initially bare Mo(110), then modified (added S: 3.6 per nm²), recoil ejection of S from the surface, kick along the outward normal to the S atom, which has 4 S-Mo bonds to the surface and is outermost, 0.84 nm² cell at 0 K by r2SCAN (remark: this method missed its lab check on differences between elements' cohesive energies) → unrelaxed removal energy of neutral S (all atoms fixed) 6.59 eV
chlorinated HfO2(-111) (monoclinic) with 2.3 terminal Cl and 6.9 bridging Cl per square nanometre, recoil ejection of HfCl from the surface, kick along the outward normal to the group HfCl as a whole with ligands that it shared with its neighbours, which has 4 Hf-O, 2 Hf-Cl and 2 Cl-Hf bonds to the surface and whose Hf lies 2.16 Å below the highest atom, 1.31 nm² cell at 0 K by PBEsol on r2SCAN geometries (remark: not checked against measurements) → energy to remove a neutral HfCl fragment to infinity without any relaxation 18.78 eV
Si(110), with one H on each top Si atom, then modified (added HF: 4.8 per nm²), recoil ejection of H from the surface, kick along the outward normal to the H atom, which has 1 H-Si bond to the surface and lies 0.05 Å below the highest atom, 1.25 nm² cell at 0 K by HSE06 on r2SCAN geometries (remark: the same calculation in r2SCAN missed its lab check on differences between elements' cohesive energies) → unrelaxed removal energy of neutral H (all atoms fixed) 3.81 eV
bare a-Al2O3, recoil ejection of O from the surface, kick along the outward normal to the O atom, which has 3 O-Al bonds to the surface and lies 0.71 Å below the highest atom, 1.11 nm² cell at 0 K by r2SCAN (remark: not checked against measurements; a learned potential made the glass) → unrelaxed removal energy of neutral O (all atoms fixed) 9.21 eV
initially bare Cu(110), then modified (added N: 8.4 per nm²), recoil ejection of N from the surface, kick along the outward normal to the N atom, which has 4 N-Cu bonds to the surface and is outermost, 0.72 nm² cell at 0 K by r2SCAN+rVV10 on r2SCAN geometries (remark: the same calculation in r2SCAN missed its lab check on differences between elements' cohesive energies) → unrelaxed removal energy of neutral N (all atoms fixed) 5.58 eV
GaN (0001) bearing three F atoms for each four Ga atoms of the top layer, recoil ejection of F from the surface, kick along the outward normal to the F atom, which has 2 F-Ga bonds to the surface and lies 0.50 Å below the highest atom, 1.05 nm² cell at 0 K by r2SCAN+rVV10 on r2SCAN geometries (remark: not checked against measurements) → unrelaxed removal energy of neutral F (all atoms fixed) 5.99 eV
α-cristobalite SiO2 (101) face, 4.9 single silanols per square nanometre, after adding 3.7 HF units per square nanometre, recoil ejection of HF from the surface, kick along the outward normal to the group HF as a whole, which has no covalent bonds to the surface and whose F lies 0.45 Å below the highest atom, 1.63 nm² cell at 0 K by r2SCAN+rVV10 on r2SCAN geometries (remark: not checked against measurements) → energy to remove a neutral HF fragment to infinity without any relaxation 1.41 eV
aluminum (100) (clean starting surface, added fluorine coverage 12.6 nm⁻²), recoil ejection of AlF from the surface, kick along the outward normal to the group AlF as a whole with ligands that it shared with its neighbours, which has 5 Al-F, 2 Al-Al and 1 F-Al bonds to the surface and whose Al lies 1.16 Å below the highest atom, 1.27 nm² cell at 0 K by r2SCAN+rVV10 on r2SCAN geometries (remark: the same calculation in r2SCAN missed its lab check on differences between elements' cohesive energies) → energy to remove a neutral AlF fragment to infinity without any relaxation 9.96 eV
β-Si3N4(0001) with 6.0 F per nm² and 6.0 NH per nm², recoil ejection of H from the surface, kick 50° from the outward normal at a random open azimuth to the H atom, which has 1 H-N bond to the surface and lies 0.45 Å below the highest atom, 1.50 nm² cell at 0 K by RPBE on r2SCAN geometries (remark: not checked against measurements) → unrelaxed removal energy of neutral H (all atoms fixed) 4.76 eV
H-capped Si0.5Ge0.5(100)-(2×1) surface (one H per dimer atom) to which 6.5 O per nm² have been added, recoil ejection of O from the surface, kick along the outward normal to the O atom, which has 1 O-Ge and 1 O-Si bonds to the surface and lies 1.23 Å below the highest atom, 1.22 nm² cell at 0 K by r2SCAN+rVV10 on r2SCAN geometries (remark: not checked against measurements) → unrelaxed removal energy of neutral O (all atoms fixed) 7.98 eV
W(110) with 0.5 ML O in threefold hollows, (2×1), recoil ejection of W from the surface, kick along the outward normal to the W atom, which has 10 W-W and 1 W-O bonds to the surface and lies 1.20 Å below the highest atom, 1.13 nm² cell at 0 K by RPBE on r2SCAN geometries (remark: the same calculation in r2SCAN missed its lab check on differences between elements' cohesive energies; the free atom's calculated spin isn't the real one's) → unrelaxed removal energy of neutral W (all atoms fixed) 9.16 eV
ruthenium (0001) (clean starting surface, added oxygen coverage 7.9 nm⁻²), recoil ejection of O from the surface, kick along the outward normal to the O atom, which has 3 O-Ru bonds to the surface and is outermost, 0.76 nm² cell at 0 K by r2SCAN (remark: this method missed its lab check on differences between elements' cohesive energies) → unrelaxed removal energy of neutral O (all atoms fixed) 5.48 eV